With HISS, we obtain for N vacancy close to the Si(001)/Si3N4 interface (distance to interface 2 = 0.2 Å, in a-Si3N4, Si coordination number 3) (remark: one site in one model; a metastable level in HSE06; the same calculation in HSE06 missed its lab check) a +3/+2 CTL with respect to the VBM of Si of 0.13 eV.
Calculations on ScBr3 (space group R-3) with optB88-vdW//rev-vdW-DF2 (remark: not checked against measurements; has imaginary modes) yield a Gibbs free energy of formation at 200 °C from solid Sc and Br2 gas at 1 bar (harmonic approximation) of -1.780 eV per atom, a Gibbs free energy of formation at 300 °C from solid Sc and Br2 gas at 1 bar (harmonic approximation) of -1.722 eV per atom and a Gibbs free energy of formation at 400 °C from solid Sc and Br2 gas at 1 bar (harmonic approximation) of -1.665 eV per atom.
With r2SCAN + defect scattering theory, we obtain for N_Si in Ti5Si3 (space group P6_3/mcm) (remark: not checked against measurements; only the initial slope, as a whole at.% may add far less) a Δρ0,avg/c in the dilute limit of 27.1 μΩ cm per at.%, a residual resistivity increase per at.% of defects along [100], dilute limit of 34.6 μΩ cm per at.% and a dilute-limit defect resistivity per at.% for current along c of 12.1 μΩ cm per at.%.
With hybrid DFT (HSE06), we obtain for substitutional defect (OH)_Te in an unsupported 2H-MoTe2 monolayer (remark: the defect holds the carrier little better than the perfect sheet does; such values missed their lab check) a (-/2-) double acceptor level above the valence band of 1.87 eV, a (-/2-) double acceptor level below the conduction band of -0.30 eV and an absolute (-1/-2) transition level (vacuum level = 0) of -3.35 eV.
With PBEsol ΔSCF on r2SCAN+rVV10 geometries, we obtain for a surface Ti atom (bonded to 5 N, and to N of the adsorbate; level with the adsorbate-free surface's top heavy atom; one of 2 alike) beside the adsorbed product of the step SiMe2(NMe2)2 → SiMe2(NMe2)* + NMe2* on bare TiN(100) (coverage 0.86 per nm²) (remark: its lab check passed, but had no case like this; its calibration, in a metal, may not carry over; the product may have lower forms) a BE(Ti 2p3/2) relative to the Fermi edge with single-line experimental calibration of 454.96 eV.
Calculations on an O atom (bonded to 1 Ga and 2 Zn; 3.69 Å from the defect) at interstitial H (charge -1; as a hydroxyl; nearest metals Zn at 2.4 Å, Zn at 2.4 Å, Ga at 2.5 Å, Zn at 2.6 Å and Ga at 2.8 Å) in amorphous In-Ga-Zn-O (In:Ga:Zn = 4:2:3) with HSE06 on r2SCAN geometries (remark: such values missed their lab check; a learned potential made the glass; it may ionize in a larger cell; metals trap two of the electrons, and in HSE06 such forms are almost never as stable as charge +1) yield a NQCC C_Q for ¹⁷O of 4.10 MHz.
With transition-state theory on rev-vdW-DF2//r2SCAN+rVV10, we obtain for the reaction [CH3O3S]* + Ru(EtCp)2 → EtCp* + [CH3O3S]Ru(EtCp) (Ru(EtCp)2 = bis(ethylcyclopentadienyl)ruthenium) at a full inhibitor layer of methanesulfonic acid (bound by MeSO3H + OH* → CH3SO3* + H2O; 3.4 per nm²) on a-SiO2 with an OH site density of 4.1 sites/nm² (surface cell area 1.45 nm², p = 10 Pa) (remark: not checked against measurements; from a constrained structure, not a true saddle; one patch of a glass that a learned potential made; the constraint may raise the top; the slab has a lower form; with estimated vibrations) a log₁₀ of the net reaction rate per surface site (s⁻¹) at 150 °C, side reactions ignored of -39.9, a log₁₀ of the net reaction rate per surface site (s⁻¹) at 250 °C, side reactions ignored of -32.9 and a log₁₀ of the net reaction rate per surface site (s⁻¹) at 350 °C, side reactions ignored of -28.1.
With rev-vdW-DF2, we obtain for *ScHCl2 → *ScCl2 + *H on the Al/Sc-terminated Al3Sc(111) facet (remark: this method puts whole depositions too far uphill) a ΔE_rxn (species adsorbed separately) of -0.10 eV.
With ωB97M-V//r2SCAN+rVV10, we obtain for the etch step PF3(g) → F (on 1 Hf) + PF2 (on 2 Hf and 1 O) (PF3 breaking its P-F bond) on bare monoclinic HfO2(-111) (1.31 nm² cell) (remark: not checked against measurements) a reaction energy with the separated reactants as the zero of energy of -1.45 eV.
With LC-ωPBE-D3(BJ)/SMD//B3LYP-D4, we obtain for the aqueous reaction Si(NH2)3(NHSiF3) + H2O → SiF3(NH2) + Si(OH)(NH2)3 (undissociated molecules at 1 mol/L in pure water, no explicit solvent) (remark: checked against only a few measurements) a G(products) − G(reactants) at 25 °C of -35.6 kJ/mol.
With optB88-vdW//rev-vdW-DF2, we obtain for the reaction HCOOH* → COOH* + H* on Ru(0001) precovered with 11.8 O per nm² (1.02 nm² cell) (remark: not checked against measurements) a ΔE_rxn (species adsorbed separately) of 0.48 eV.
With rev-vdW-DF2, we obtain for Al(CH3CH(CH2)CH3) adsorbed on Al-terminated Al3Ta(110) (remark: this method missed its lab check) a formation energy relative to Al(s), CH4(g) and H2(g) of 2.38 eV.